Simulation summary

harmonic transition-state theory on RPBE//rev-vdW-DF2 gives Mo(PF$_{2}$)(PF$_{3}$)$_{2}$(a) → Mo(PF$_{2}$)(PF$_{3}$)(a) + PF$_{3}$(a) on the molybdenum (110) surface (remark: further bonds break past the saddle) a log10(k$_{f}$/s⁻¹) at 200 °C of 6.8, a log10(k$_{f}$/s⁻¹) at 300 °C of 7.8, a log10(k$_{f}$/s⁻¹) at 400 °C of 8.5 and a log10 of the reverse rate coefficient in s⁻¹ per surface site at 300 °C, for unit coverages of the reacting species of 1.7.
harmonic transition-state theory on rev-vdW-DF2 predicts that CH$_{2}$C(C)CH$_{2}$(a) → CH$_{2}$CC(a) + CH$_{2}$(a) on the ruthenium (10$\bar{1}$1) surface (remark: this method missed its lab check on barriers) has a log10(k$_{f}$/s⁻¹) at 200 °C of 6.2, a log10(k$_{f}$/s⁻¹) at 300 °C of 7.5, a log10(k$_{f}$/s⁻¹) at 400 °C of 8.4 and a log10 of the reverse rate coefficient in s⁻¹ per surface site at 300 °C, for unit coverages of the reacting species of 5.7.